First-principles data

Task: estimate the DFT (r2SCAN) result for Cu₂CdZnO₄ (I4̄2m).
Answer: isotropic shear modulus μ (Hill approximation) 46.90 GPa, aggregate Young's modulus Y (VRH) 127.3 GPa, elastic modulus C11 317.9 GPa, elastic modulus C12 140.5 GPa, elastic modulus C13 72.29 GPa and elastic modulus C33 193.6 GPa

Q: What does PET-OMat-S (machine-learned potential) give for Mn₈FeCoGa₂ (P1̄)?
A: The isotropic shear modulus μ (Hill approximation) is 60.95 GPa, the aggregate Young's modulus Y (VRH) is 149.3 GPa, the Γ-point frequency of the computational cell's topmost phonon branch is 286.4 1/cm, the energy relative to the composition-weighted average of Mn₄FeGa and Mn₄CoGa in their C2/m forms is 0.519 meV atom⁻¹, the polycrystalline Poisson's ratio ν (Hill average) is 0.225 and the polycrystalline longitudinal sound velocity is 4.611 km/s.

Task: estimate the MACE-MPA-0 (machine-learned potential) result for CsRb₅Cl₂Br₄ (C2/m).
Answer: isotropic shear modulus μ (Hill approximation) 6.39 GPa, aggregate Young's modulus Y (VRH) 16.34 GPa, Γ-point frequency of the computational cell's topmost phonon branch 105.3 1/cm, energy relative to the composition-weighted average of Cs₃ClBr₂ and Rb₃ClBr₂ in their Immm forms 3.084 meV atom⁻¹, polycrystalline Poisson's ratio ν (Hill average) 0.279 and polycrystalline longitudinal sound velocity 2.579 km/s

Q: What does MEAM (force field) give for Mn₂FeCoNi₈ (Fmmm) (remark: not the ground state)?
A: The isotropic shear modulus μ (Hill approximation) is 74.97 GPa, the aggregate Young's modulus Y (VRH) is 197.9 GPa, the Γ-point frequency of the computational cell's topmost phonon branch is 300.7 1/cm, the energy relative to the composition-weighted average of MnCoNi₄ and MnFeNi₄ in their Pmmm forms is 3.080 meV atom⁻¹, the polycrystalline Poisson's ratio ν (Hill average) is 0.320 and the polycrystalline longitudinal sound velocity is 5.775 km/s.

Q: What does DFT (PBEsol) give for Ba₂ZrGeO₆ (P4/mmm)?
A: The isotropic shear modulus μ (Hill approximation) is 106.0 GPa, the aggregate Young's modulus Y (VRH) is 261.5 GPa, the elastic modulus C11 is 301.3 GPa, the elastic modulus C12 is 91.07 GPa and the elastic modulus C13 is 93.61 GPa.

Q: What does PET-OMat-S (machine-learned potential) give for CsRb₃AuBr₃ (Amm2)?
A: The isotropic shear modulus μ (Hill approximation) is 5.50 GPa, the aggregate Young's modulus Y (VRH) is 14.08 GPa, the Γ-point frequency of the computational cell's topmost phonon branch is 81.71 1/cm, the energy relative to the composition-weighted average of Cs₄AuBr₃ and Rb₄AuBr₃ in their Cmmm forms is 2.957 meV atom⁻¹, the polycrystalline Poisson's ratio ν (Hill average) is 0.279 and the polycrystalline longitudinal sound velocity is 2.182 km/s.

Q: What does PET-OMat-S (machine-learned potential) give for Al₃NPAs (Imm2)?
A: The isotropic shear modulus μ (Hill approximation) is 54.55 GPa, the aggregate Young's modulus Y (VRH) is 137.2 GPa, the polycrystalline Poisson's ratio ν (Hill average) is 0.258, the HV (empirical estimate) is 8.237 GPa, the polycrystalline longitudinal sound velocity is 7.245 km/s and the polycrystalline transverse sound velocity is 4.138 km/s.

Task: estimate the PET-OMat-S (machine-learned potential) result for TiTa2Mn3 (P4/mmm).
Answer: isotropic shear modulus μ (Hill approximation) 87.64 GPa, aggregate Young's modulus Y (VRH) 230.2 GPa, elastic modulus C11 383.4 GPa, elastic modulus C12 118.9 GPa, elastic modulus C13 115.8 GPa and elastic modulus C33 381.3 GPa

Task: estimate the MACE-MPA-0 (machine-learned potential) result for NaLi₂AgI₄ (I4̄2m).
Answer: isotropic shear modulus μ (Hill approximation) 2.73 GPa, aggregate Young's modulus Y (VRH) 7.72 GPa, elastic modulus C11 16.73 GPa, elastic modulus C12 13.51 GPa, elastic modulus C13 14.24 GPa and elastic modulus C33 17.88 GPa

Task: estimate the MACE-MPA-0 (machine-learned potential) result for ScHfIrPd (F4̄3m).
Answer: isotropic shear modulus μ (Hill approximation) 35.36 GPa, aggregate Young's modulus Y (VRH) 98.65 GPa, elastic modulus C11 181.8 GPa, elastic modulus C12 143.7 GPa, elastic modulus C44 53.49 GPa and polycrystalline Poisson's ratio ν (Hill average) 0.395

Task: estimate the DFT (LDA) result for Pb₃CdSTe₃ (R3m).
Answer: isotropic shear modulus μ (Hill approximation) 23.64 GPa, aggregate Young's modulus Y (VRH) 62.09 GPa, elastic modulus C11 88.19 GPa, elastic modulus C12 38.46 GPa and elastic modulus C13 42.82 GPa

Q: What does PET-OMat-S (machine-learned potential) give for SrMgAu2Si2 (P-3m1)?
A: The isotropic shear modulus μ (Hill approximation) is 32.56 GPa, the aggregate Young's modulus Y (VRH) is 84.64 GPa, the elastic modulus C11 is 147.0 GPa, the elastic modulus C12 is 58.12 GPa, the elastic modulus C13 is 42.72 GPa and the elastic modulus C33 is 83.60 GPa.